First-principles data

DFT-r2SCAN predicts that RbTlSc2Se4 (P-6m2) (on the lattice of RbTlSc2S4) has a bulk modulus of 75 GPa.
DFT-r2SCAN predicts that HgGaSbS (R3m) has a bulk modulus of 52 GPa.